{"formula": "Nb2CN", "sg": "P3m1", "xc": "r2SCAN meta-GGA", "length of lattice vector a [angstrom]": 3.033, "lattice parameter c [angstrom]": 16.44}
{"formula": "(100)-oriented AlNO4 surface", "sg": "P2_1", "case": "3.9 Å film", "xc": "PBE0@PBE", "electron affinity (EA) [eV]": 1.85}
{"formula": "(10-10)-oriented Cd6Te5Se surface", "sg": "P31m", "case": "6.9 Å film", "xc": "DFT (PBE)", "electron affinity (EA) [eV]": 3.87}
{"formula": "FeCoPtPdNi8", "sg": "Pm", "xc": "PET-OMat-S (machine-learned potential)", "volume per atom [A^3/atom]": 11.7}
{"formula": "FePtNi", "sg": "P3m1", "xc": "SevenNet-l3i5 (machine-learned potential)", "formation energy from the elements [eV per atom]": 0.14}
{"formula": "Zr2CN", "sg": "P4/mmm", "case": "(110) surface, 11.6 Å film", "xc": "DFT (PBEsol)", "calculated band-gap energy [eV]": 0.00}
{"formula": "platinum digermanide (PtGe2)", "sg": "Pnnm", "case": "substitutional Ga on the Ge site, under +1% of biaxial strain in the (100) plane, 25% Ga", "xc": "DFT (PBEsol)", "D(E) averaged from about 0.4 eV below to about 0.4 eV above E_F [states/eV per atom]": 0.452}
{"formula": "ordered AlSb0.4As0.6", "sg": "Cm", "xc": "PET-MAD-S 1.6 (machine-learned potential)", "formation energy from the elements [eV per atom]": -0.45}
{"formula": "ordered Ga0.5Al0.5N", "sg": "Pmc2_1", "case": "neutral interstitial H atom, 32-atom cell", "xc": "DFT (PBEsol)", "total spin magnetic moment of the cell [Bohr magnetons]": 1, "largest single-site spin moment (m_max) [Bohr magnetons]": 0.429}
{"formula": "TaAsP", "sg": "C2/m", "xc": "PET-OMat-S (machine-learned potential)", "softest optical mode frequency at q = 0 (negative if unstable) [cm-1]": 117.2}
{"formula": "(10-10)-oriented layered hexagonal aluminium nitride surface", "case": "14.3 Å film", "xc": "MS2", "electron affinity (EA) [eV]": 2.52, "expt.": "AlN (wurtzite, P63mc): electron affinity 1.9 eV (298 K)"}
{"formula": "TaWMoP3", "sg": "P3m1", "case": "neutral Ta-on-Mo antisite, 24-atom cell", "xc": "DFT (PBEsol)", "D(E) averaged from about 0.4 eV below to about 0.4 eV above E_F [states/eV per atom]": 0.380}